{"compound": "C₁₄H₆K₂O₁₈Tb₂", "space_group": "No. 2", "system": "(001) slab, K-terminated, with O beneath, from the bulk band edges", "method": "HSE", "remark": "4f levels left out", "VBM depth below vacuum [eV]": 7.53}
{"compound": "Nb₈Cu₂O₂₁", "space_group": "No. 12", "system": "(100) slab, Nb-terminated, with 2 O beneath, from the bulk band edges", "method": "HSE", "VBM depth below vacuum [eV]": 5.52}
{"compound": "CdZnO2", "space_group": "Pna21", "system": "(010) surface, ending in O over CdZn, from the bulk band edges", "method": "HSE", "VBM depth below vacuum [eV]": 6.71}
{"compound": "Hf3N4", "space_group": "C2/m", "system": "(201) surface, ending in N over Hf, from the bulk band edges", "method": "HSE", "VBM depth below vacuum [eV]": 6.07}
{"compound": "clathrate-I Si", "system": "(211) slab, terminated by half a layer of Si, with half a layer of Si, half a layer of Si and Si beneath, from the bulk band edges", "method": "r²SCAN", "VBM depth below vacuum [eV]": 5.67, "measured": "Si (Fd-3m): ionisation energy = 5.1 eV (photoemission threshold)"}
{"compound": "YAgTeS", "space_group": "R-3m", "system": "(10-14) surface, ending in S over Ag, from the bulk band edges", "method": "HSE", "VBM depth below vacuum [eV]": 5.45}
{"compound": "MnMgBaF₇", "space_group": "No. 14", "system": "(121̄) slab, terminated by half a layer of F, with half a layer of F and F beneath, from the bulk band edges", "method": "HSE", "VBM depth below vacuum [eV]": 8.60}
{"compound": "Ge₇Si₂₅", "space_group": "No. 1", "system": "(001) slab, Ge₂Si₂-terminated, with 4 Si beneath, from the bulk band edges", "method": "HSE", "VBM depth below vacuum [eV]": 5.05}
{"compound": "Zn₂SiO₄-III", "system": "(100) slab, Zn₂O₂-terminated, with O beneath, from the bulk band edges", "method": "HSE", "VBM depth below vacuum [eV]": 7.94}
{"compound": "AlInN₂", "space_group": "No. 26", "system": "(110) slab, AlInN2-terminated, with AlInN2 beneath, from the bulk band edges", "method": "r²SCAN", "VBM depth below vacuum [eV]": 5.49}
{"compound": "monoclinic WO₃", "space_group": "No. 14", "system": "(102̄) slab, W-terminated, with O beneath, from the bulk band edges", "method": "r²SCAN", "VBM depth below vacuum [eV]": 8.65}
{"compound": "Ni₂Te₃O₈", "space_group": "No. 15", "system": "(100) slab, terminated by half a layer of O, with half a layer of Te, half a layer of O and O beneath, from the bulk band edges", "method": "r2SCAN+U", "VBM depth below vacuum [eV]": 5.80}